Computed values

* W$_{5}$CuC$_{4}$ (P$\bar{6}$m2, no. 187): r²SCAN, with faces that a learned potential relaxed and DFT didn't formation energy of a 5 nm particle, from slabs that a learned potential relaxed and DFT didn't 0.323 eV per atom
* GaSn$_{2}$Sb (I$\bar{4}$2d, no. 122), face: (0 0 1): r²SCAN+rVV10, with faces that a learned potential relaxed and DFT didn't formation energy of a 5 nm particle, from slabs that a learned potential relaxed and DFT didn't 0.152 eV per atom